Computed values

compound  symmetry  system  method  remark  result
HAl5O8  P63mc  Si substituting for Al (site 1 of 3), 1 in 10  r²SCAN+rVV10  -  net spin magnetisation per cell 1 μ_B; maximum atom-resolved spin moment 0.161 μ_B
double perovskite Cs2AgInF6  Fm-3m, no. 225  fluorine-site oxygen (O_F), O doping level: 16.7%  mBJ  -  net spin magnetisation per cell 1 μ_B; maximum atom-resolved spin moment 0.444 μ_B
SnO2  -  P substituting for O in a sheet, 4.17% P  r²SCAN  -  net spin magnetisation per cell 1 μ_B; maximum atom-resolved spin moment 0.327 μ_B
cubic strontium titanate  Pm-3m, no. 221  neutral titanium-on-strontium antisite defect (Ti_Sr), calculated in a cell of 40 atoms  PBE  -  net spin magnetisation per cell 1.998 μ_B; maximum atom-resolved spin moment 1.577 μ_B
chromium(III) oxychloride  -  neutral missing oxygen atom (v_O) in a sheet, calculated in a cell of 24 atoms  LDA  -  net spin magnetisation per cell 24 μ_B; maximum atom-resolved spin moment 2.802 μ_B
tetragonal Ge5SiN8  I-4, no. 82  germanium-site bismuth (Bi_Ge) (site 2 of 2), 1 of 10 replaced  LDA  doubtful  net spin magnetisation per cell 0.484 μ_B; maximum atom-resolved spin moment 0.068 μ_B
trigonal CdHg2S3  P3m1, no. 156  neutral missing mercury atom (v_Hg) (site 1 of 2), calculated in a cell of 24 atoms  r²SCAN+rVV10  doubtful: the moment doesn't fit the electron count, so bands are partly filled on this k-mesh  net spin magnetisation per cell 0.967 μ_B; maximum atom-resolved spin moment 0.101 μ_B
GeSiO4  Cmmm  Fe substituting for Si, 1 in 4  PBEsol+U  -  net spin magnetisation per cell 4.03 μ_B; maximum atom-resolved spin moment 3.789 μ_B
orthorhombic Ba4Ti2PtO10  Cmce, no. 64  neutral missing oxygen atom (v_O) (next to 2 Ti), calculated in a cell of 34 atoms  PBEsol  doubtful: the moment doesn't fit the electron count, so bands are partly filled on this k-mesh  net spin magnetisation per cell 1.806 μ_B; maximum atom-resolved spin moment 0.241 μ_B
monoclinic Fe2TeSO8F2  C2, no. 5  neutral missing oxygen atom (v_O) (site 3 of 4), calculated in a cell of 28 atoms  r²SCAN  -  net spin magnetisation per cell 0.000 μ_B; maximum atom-resolved spin moment 3.909 μ_B
monoclinic Mg3CdZn4O8  Pm, no. 6  neutral missing magnesium atom (v_Mg) (site 3 of 3), calculated in a cell of 32 atoms  PBE  -  net spin magnetisation per cell 2 μ_B; maximum atom-resolved spin moment 0.312 μ_B
tetragonal Cs2NiO2  I4/mmm, no. 139  nickel-site lithium (Li_Ni), 1 of 5 replaced  LDA  -  net spin magnetisation per cell 7 μ_B; maximum atom-resolved spin moment 1.089 μ_B
hexagonal InGaO3  P63/mmc, no. 194  oxygen-site phosphorus (P_O) (3-fold site), 1 of 18 replaced  PW91  -  net spin magnetisation per cell 1 μ_B; maximum atom-resolved spin moment 0.617 μ_B
BSb  -  Si substituting for B in a sheet, 1 in 16  HSE06  -  net spin magnetisation per cell 1 μ_B; maximum atom-resolved spin moment 0.139 μ_B
rhombohedral Sc2ZnGeO6  R3, no. 146  oxygen-site fluorine (F_O) (4-fold site), F doping level: 4.17%  PW91  -  net spin magnetisation per cell 1 μ_B; maximum atom-resolved spin moment 0.340 μ_B
NiCu2  Fm-3m  Co substituting for Ni, 1 in 8  PBEsol  doubtful  net spin magnetisation per cell 0.957 μ_B; maximum atom-resolved spin moment 1.256 μ_B
ZrSnS4  P-3m1  Nb substituting for Zr, 16.7% Nb  PBE+D3(BJ)  doubtful: the moment doesn't fit the electron count, so bands are partly filled on this k-mesh  net spin magnetisation per cell 0.625 μ_B; maximum atom-resolved spin moment 0.265 μ_B
magnesium oxide  -  magnesium-site indium (In_Mg), 1 of 16 replaced  WC  doubtful  net spin magnetisation per cell 0.407 μ_B; maximum atom-resolved spin moment 0.119 μ_B
trigonal GeSi2  P3m1, no. 156  silicon-site aluminum (Al_Si) (next to 4 Si), 1 of 16 replaced  MS2  doubtful  net spin magnetisation per cell 0.217 μ_B; maximum atom-resolved spin moment 0.012 μ_B
trigonal Bi2TeSe  P3m1, no. 156  selenium-site iodine (I_Se) (site 1 of 3), 1 of 9 replaced  r²SCAN+D4  doubtful: the moment doesn't fit the electron count, so bands are partly filled on this k-mesh  net spin magnetisation per cell 0.778 μ_B; maximum atom-resolved spin moment 0.069 μ_B
half-Heusler ScNiSb  F-43m  neutral Ni-on-Sc antisite, 24-atom cell  PBEsol  doubtful: the moment doesn't fit the electron count, so bands are partly filled on this k-mesh  net spin magnetisation per cell 0.706 μ_B; maximum atom-resolved spin moment 0.440 μ_B
orthorhombic Hf3ZrO8  Amm2, no. 38  hafnium-site niobium (Nb_Hf) (site 1 of 2), 1 of 6 replaced  PBEsol  -  net spin magnetisation per cell 0.999 μ_B
orthorhombic Ba2Sn  Pnma, no. 62  tin-site cadmium (Cd_Sn), 1 of 8 replaced  HSEsol  -  net spin magnetisation per cell 2 μ_B; maximum atom-resolved spin moment 0.148 μ_B
α-silicon nitride  P31c, no. 159  silicon-site antimony (Sb_Si) (site 2 of 2), 1 of 12 replaced  PBEsol  -  net spin magnetisation per cell 0.998 μ_B; maximum atom-resolved spin moment 0.221 μ_B